Calculated properties

| Compound | Space group | Method | Formation energy [eV per atom] |
|---|---|---|---|
| Mn2Fe3Al4 | P-3m1 | r²SCAN | -0.2 |